Computed values

Task: estimate the HSE result for a Li–Mg defect pair (Li_i–Mg_Si) in alpha-quartz silicon(IV) oxide in #154 (total spin moment of 1 μB in the +2 charge state and 2 μB in the +1 charge state, with a metastable structure in the +1 charge state) (remark: it has rearranged away from the named sites; the same atoms are lower as another defect; a lower electronic state was found; one vibration describes it poorly; such values missed their lab check).
Answer: accepting-mode phonon energy ħΩ for charge state +2, along the +2/+1 configuration coordinate 60 meV, Huang–Rhys factor for lattice relaxation after the charge-state change +2 → +1, evaluated in charge state +1 310, accepting-mode phonon energy ħΩ for charge state +1, along the +2/+1 configuration coordinate 14 meV and 0 K emission peak width (FWHM) for capture of a CBM electron by the +2 charge state 1.06 eV

Q: What does LAK on r2SCAN geometries give for an O atom (bonded to 3 Ga; 2.00 Å from the defect) at an O vacancy holding one H (charge -1; as H on metal; the missing O was bonded to 3 Ga; nearest metals Ga at 1.5 Å, Ga at 2.1 Å, Ga at 2.4 Å, Ga at 3.7 Å and Ga at 3.8 Å) in a-In–Ga–Zn–O with cation ratio In:Ga:Zn = 1:4:1 (remark: such values missed their lab check; a learned potential made the glass; metals trap two of the electrons, and in HSE06 such forms are almost never as stable as charge +1)?
A: The electric quadrupole coupling constant C_Q of the O-17 nucleus is 5.48 MHz.

Task: estimate the PBEsol on rescaled r2SCAN geometries result for a free-standing wire, 0.98 nm across and running along [001], of tetragonal Ta2Si (ditantalum silicide) in #140 (periodic Ta16Si8 cell of 24 atoms, current parallel to the wire, at 300 K) (remark: not checked against measurements; partly reconstructed from the ideal cut; functionals differ widely on its moments; another spin state competes).
Answer: conductance in the ballistic limit 2.99 G₀, ballistic conductance per unit cross-sectional area 0.307 ×10¹⁵ S/m², ballistic conductance per area normalized to the bulk value 0.612, conductivity relative to bulk at the same constant relaxation time 0.170 and ratio of majority-spin to total ballistic conductance 53 %

Q: What does harmonic transition-state theory on rev-vdW-DF2 give for the elementary step CHCHCHCHC* + O* → CCHCHCHC* + OH* on Pt(111) (remark: this method missed its lab check on barriers)?
A: The log10 of the forward rate constant in s⁻¹ at 200 °C, per site at unit coverages is 0.6, the log10 of the forward rate constant in s⁻¹ at 300 °C, per site at unit coverages is 2.8, the log10 of the forward rate constant in s⁻¹ at 400 °C, per site at unit coverages is 4.4 and the log10 of the backward rate constant in site⁻¹ s⁻¹ at 300 °C and unit coverages is 0.3.

Q: What does r2SCAN on r2SCAN+rVV10 geometries give for Si in place of Hf paired with a vacancy of O at the 180° domain wall on (010) in polar orthorhombic (Pca21) HfO2 (with the tetragonal pattern kept and the polar layers in register, charge 0, defect at (0, 0, 0) and (0.25, -0.25, 0.25) of the non-polar parent's cell, 3-fold O site, one defect per 53 Å² of wall) (remark: not checked against measurements; the defect partly reverses its neighbours)?
A: The absolute energy difference between the two domains is 0.405 eV.

Q: What does PBEsol ΔSCF on r2SCAN geometries give for a Te–Cd defect pair (Te_P–Cd_Ga) in zincblende gallium monophosphide in #216 (charge 0, atom: Ga with 3 P at 2.33 to 2.34 Å and 1 Te at 2.60 Å, 2.6 Å from the defect) (remark: such values missed their lab check, which had only other elements; one k-point can split like atoms by about 0.3 eV)?
A: The Ga 2p core-level shift relative to the perfect crystal is 0.20 eV.

Q: What does B3LYP-D4/C-PCM give for the first transition state in the aqueous oxidation of the Si-Si bond of SiH3-SiH3 (a cluster model of silicon) by HO2⁻ (no further explicit waters, etchant at 1 mol/L, multistep oxidation; at this point: Si-O forms)?
A: The internuclear distance of the scissile Si–Si bond to the leaving group is 2.352 Å and the abs(ν_imag) is 64 cm⁻¹.

Q: What does r2SCAN+rVV10 give for hydroxylated MgO(111) carrying 13.1 bridging OH per square nanometre, with adsorbed BCl3 (molecular adsorption, coverage 1.09 nm⁻²) (remark: a bond of the surface opens)?
A: The E_def,surf is 3.37 eV, the adsorbate distortion energy is 3.36 eV, the E_int between the deformed adsorbate and surface is -8.64 eV, the nonlocal correlation contribution to the adsorption energy (dispersion) is -0.36 eV, the zero-point vibrational energy difference upon adsorption is 0.03 eV and the highest adsorbate harmonic frequency is 1172 cm⁻¹.

Task: estimate the r2SCAN+rVV10 result for Nb 5-atom cluster supported on TiN(111) with a complete O layer occupying the next layer of N sites (lowest in energy among the heaped or upright isomers) (remark: an idealized termination).
Answer: minimum intra-cluster Nb-Nb bond length 2.42 Å, shortest distance to a surface O atom 2.03 Å, Σq_Bader over the cluster atoms 3.61 e, net spin magnetization of the cluster by Hirshfeld partitioning 0.0 Bohr magnetons and adhesion energy from a single-point free-cluster reference at the supported geometry (positive if bound) 9.84 eV

Q: What does RPBE//r2SCAN+rVV10 give for the removal of one surface atom as RuBr4(g) on initially unpassivated ruthenium (10-10) surface with bromine adsorbed to an areal density of 8.7 atoms/nm² (0.92 nm² supercell) (remark: not checked against measurements; an upper bound; its electronic state is in doubt; r2SCAN+rVV10's magnetism here may be an artefact)?
A: The lowest-energy removal cost among the sites examined, any ligands taken off the surface is 5.01 eV.

Task: estimate the r2SCAN with half a core hole result for an O atom (neighbours Zn at 1.90 Å (which has 4 O), Zn at 1.98 Å (4 O), Zn at 2.04 Å (4 O), Zn at 2.05 Å (5 O)) in amorphous ternary oxide containing indium and zinc in a mole ratio of 1 to 3 (defect-free quenched configuration #5, spectral broadening 1 eV, measured ZnO peak used as the energy calibration standard) (remark: not checked against measurements; a learned potential made the glass).
Answer: O K-edge absorption cross section at the 1st of 3 peaks 1.11 Mb, σ_peak (O K-edge, 2nd of 3 peaks) 0.71 Mb and O K-edge absorption cross section at the 3rd of 3 peaks 0.49 Mb

Q: What does r2SCAN-D4//ωB97X-D3(BJ) give for dissociative electron attachment to gas-phase ZrF4(AsH3) giving ZrF3(AsH3)⁻ (a weakly bound complex of fragments) + F (remark: not checked against measurements)?
A: The 0 K thermochemical threshold energy is 6.00 eV.

Q: What does r2SCAN on HSE06 geometries give for a vacancy–S defect pair (V_Ga–S_As) in zincblende gallium monoarsenide (charge 0, spin 1, about Cs symmetry, nucleus: S with 3 Ga at 2.37 Å, part of the defect, 4.01 Å from the atom with the most spin) (remark: the ground state is unsure; the isotropic part lacks core polarization)?
A: The A_iso(³³S) is 0.21 MHz and the dipolar part T of the ³³S hyperfine tensor (A∥ = A_iso + 2T) is -0.26 MHz.

Task: estimate the r2SCAN+rVV10 result for the etch step I(g) → I (on the site's own Ge), with none of the surface's bonds parted (the first reaction of I• near the Ge-Ge back bond of (*Ge)3GeI) on Ge(111):H with one H per top Ge (1.25 nm² supercell) (remark: this method missed its lab check on barriers; a barrierless path may exist; a lower path may exist; another bond may react more easily; its electronic state is in doubt; semilocal DFT tends to lower or remove radicals' barriers; the saddle may be that of another motion).
Answer: activation energy from the adsorbed state 0.41 eV

Q: What does HSE give for a near-interface H interstitial at HfO2 on GaAs(110) (1.7 Å into the amorphous HfO2 from interface 2, the lower (110) face of GaAs against HfO2, bonded to 1 O at charge +1, bonded to 1 Ga + 1 Hf at charge -1) (remark: one site in one model; the H stays a proton, with its electrons on the stack's own atoms; this method missed its lab check)?
A: The a_iso (69Ga, atom with the most spin, q = 0) is 1788.0 MHz.

Task: estimate the GGA-PBEsol result for Mg-doped polar orthorhombic HfO2 (Pca2₁) with Mg on 6.25% of cation sites and charge-compensating vacancies on 3.12% of O sites (uniform switching with polar-spacer interchange, (111) film, ε_biax = -2%, one quasirandom Hf30Mg2O62 cell) (remark: not checked against measurements).
Answer: ferroelectric switching barrier 55.3 meV per formula unit, energy offset of the reversed-polarization state from the starting state, without dopant migration 48.7 meV per formula unit and switched charge density along c divided by two (P_s) 47.8 μC cm⁻²

Task: estimate the ωB97M-V//ωB97X-D3(BJ) result for the gas-phase abstraction Cu(P(CH3)3)(acac) + CH3 → Cu(CH3C(O)CHC(CH2)O)(P(CH3)3) + CH4 (acac: acetylacetonate) (remark: this method missed its lab check on activation energies).
Answer: ΔH‡ (298 K, doublet path, vs. separated reactants) 42.1 kJ mol⁻¹

Q: What does r²SCAN give for wurtzite GaN with Li on 12.5% of the cation sites and Ta on 12.5% of the cation sites (stress-free, one quasi-random Ga36Li6Ta6N48 cell, lowest unconstrained path found for polarization reversal in 48 formula units) (remark: not checked against measurements)?
A: The ferroelectric switching barrier is 59.9 meV per formula unit.

Task: estimate the r2SCAN on r2SCAN+rVV10 geometries result for a surface Hf atom (bonded to 5 O and F, and to Cl of the adsorbate; 3.4 Å below the adsorbate-free surface's top heavy atom) beside intact adsorbed TaCl5 on amorphous HfO2 with 6.7 F per nm² (coverage 0.84 per nm²) (remark: one small patch, and a learned potential made the glass; the surface is metastable, as it has a lower form).
Answer: ground-state Bader charge of Hf 2.62 e and final-state Bader charge of Hf, including the core-hole charge 2.76 e

Task: estimate the rev-vdW-DF2 result for the reaction Co(iPr-amd)2* → Co(iPr-amd)* + iPr-amd* on Co/Si-terminated CoSi(100) precovered with 1.9 N(CH3)2 per nm² (1.56 nm² cell, iPr-amd: N,N'-diisopropylacetamidinate) (remark: this method missed its lab check on clean surfaces' barriers; the barrier may be far too high, as the path may not begin at the reactant's lowest pose; the surface itself rearranges; the layer rearranges into a higher form than its reference, and a lower one may exist; the clean surface was searched harder than the layer; only an estimate, as no saddle converged; the clean surface's value is doubtful; it binds differently on the clean surface).
Answer: transition-state destabilisation relative to the clean surface, both energies referenced to the gas (positive = less stable) 3.83 eV

Task: estimate the r2SCAN+rVV10//rev-vdW-DF2 result for atomic Cu on the Al-terminated (001) facet of θ-CuAl2 pre-dosed with 6.8 I per nm² (supercell area of 1.46 nm²) (remark: the same calculation in rev-vdW-DF2 missed its lab check on clean surfaces; the surface itself rearranges; an adsorbed atom has sunk below the surface; an adsorbed state may be short-lived).
Answer: E_f vs. bulk Cu -0.19 eV and ΔΔE_ads vs. clean surface (positive = weaker binding) -0.59 eV

Q: What does B3LYP-D4/C-PCM give for the second transition-state structure of Si-N bond rupture in aqueous Si(NH2)F2-NHSiH3 (Si₃N₄ cluster) by HF with added H3PO4 (3 further explicit waters, etchant at 1 mol/L, its parts already together, associative path; at this point: Si-F forms and 2 H transfers)?
A: The internuclear distance of the scissile Si–N bond to the leaving group is 1.762 Å, the abs(ν_imag) is 140 cm⁻¹, the internuclear distance of the nascent Si–F bond is 2.320 Å and the angle θ between the incipient bond and the bond to the leaving group (LG) is 176 °.

Task: estimate the LDA on r2SCAN+rVV10 geometries result for a substrate-free ultrathin film of anatase-type TiO2 (parent space group I41/amd, (101) orientation, 6 cation layers) (2×1 in-plane supercell, bare slab, 2 La replacing Ti plus 1 O vacancy in a 39 Å² cell, dopants in the film's middle layers) (remark: not checked against measurements).
Answer: solution energy (taking up hexagonal La2O3 and giving off rutile TiO2) 0.762 eV per La and absolute difference in vacuum-level step between the doped and undoped films 0.49 eV

Q: What does r2SCAN+rVV10 give for a substitutional As impurity at the Pb site (As_Pb) in B1 lead monosulfide?
A: The nearest-neighbour distance d_NN of As (neighbour: S), charge +1 is 2.30 Å and the displacement of As from the lattice site in charge state +1 is 0.45 Å.

Q: What does transition-state theory on rev-vdW-DF2//r2SCAN+rVV10 give for the ligand transfer O* + SF4 → O-SF3* + F*, which hands F to a top Sc atom (originally bonded to 5 O) on bare (111) facet of bixbyite-structured Sc2O3 (1.67 nm² supercell) (remark: not checked against measurements; a barrierless path may exist; the ligand ends on another atom)?
A: The base-10 logarithm of the forward rate constant in s⁻¹ at 150 °C, with the adsorbed state as the initial state is 12.0.

Q: What does HSE give for a substitutional Al impurity at the Zn site (Al_Zn) in zincblende zinc monosulfide in #216?
A: The nearest-neighbour distance d_NN of Al (neighbour: S), charge +1 is 2.27 Å and the displacement of Al from the lattice site in charge state +1 is 0.01 Å.

Task: estimate the PBEsol on HSE06 geometries result for a vacancy–Ga defect pair (V_O–Ga_Al) in θ-aluminum(III) oxide (charge +1, spin 1/2, on the Al site with 4 O at a mean 1.77 Å and the O site with 3 Al at a mean 1.83 Å, about Cs symmetry, nucleus: O with 3 Al at 1.75 to 1.89 Å, 3.12 Å from the atom with the most spin, mean of 2 alike) (remark: this charge is never the stable one).
Answer: isotropic ¹⁷O hyperfine constant A_iso -8.70 MHz, uniaxial hyperfine constant b of the oxygen-17 nucleus (A∥ = a + 2b) -2.84 MHz, ¹⁷O quadrupolar coupling constant C_Q 2.49 MHz and Voronoi atomic spin population ρ 0.026 electrons

Q: What does ωB97M-V//r2SCAN+rVV10 give for the reaction Ti* + CH3SH(g) → Ti(SCH3)* + H* (on O) at a top Ti atom (originally bonded to 5 O) on clean rutile TiO2(110) surface (1.15 nm² supercell) (remark: not checked against measurements; sensitive to the slab's thickness)?
A: The ΔE_uptake of the ligand is -1.17 eV.

Q: What does r²SCAN give for an H atom (neighbours In at 1.80 Å (which has 4 O), In at 2.02 Å (5 O); nearest O at 2.62 and 2.74 Å) at interstitial H (charge -1; as H on metal; nearest metals In at 1.8 Å, In at 2.0 Å, Ga at 3.1 Å, Ga at 3.5 Å and Ga at 3.7 Å) in amorphous ternary oxide containing indium and gallium in a mole ratio of 1 to 1 (remark: such values missed their lab check, which had only other elements; a learned potential made the glass; usually not the lowest form at this charge)?
A: The ²H quadrupole coupling constant C_Q is 0.076 MHz and the quadrupolar asymmetry is 0.03.

Q: What does binary-encounter-Bethe (BEB) theory on G0W0 levels//ωB97X-D3(BJ) give for gaseous NFBr2 (name: dibromofluoroamine) (remark: not checked against measurements)?
A: The electron-impact TICS at 100 eV is 10.5 Å², the electron-impact TICS at 200 eV is 8.41 Å², the electron-impact TICS at 500 eV is 4.98 Å² and the electron-impact TICS at 1000 eV is 3.03 Å².

Q: What does r²SCAN give for Ag-doped polar orthorhombic HfO2 (Pca2₁) with Ag on 6.25% of cation sites and charge-compensating vacancies on 4.69% of O sites (at zero stress, single quasirandom Hf30Ag2O61 supercell without domain walls, tensor axes: 1 long axis, 3 along P (P = 0 in fluorite)) (remark: not checked against measurements)?
A: The effective thin-film piezoelectric constant d33,f, clamped in plane, along c is -1.69 pm/V.

Q: What does r2SCAN+rVV10 give for Ti(OiPr)4 adsorbed on bare Ti(0001) (coverage 0.64 per nm², intact) (remark: partly dissociated, with a bond stretched by over 18%; the slab's magnetism is unchecked; the slab's magnetism is probably much exaggerated; at best metastable, as a reacted form is lower in r2SCAN+rVV10)?
A: The E_def,surf is 1.57 eV, the adsorbate distortion energy is 6.00 eV, the E_int between the deformed adsorbate and surface is -12.39 eV and the nonlocal correlation contribution to the adsorption energy (dispersion) is -1.32 eV.